Rb2GeBr6 (Fm-3m); r²SCAN+rVV10; volume 31.1 Å^3/atom
LiIr3 (P63/mmc); DFT-r2SCAN; modulus of elasticity in shear 80 GPa; E-modulus 218 GPa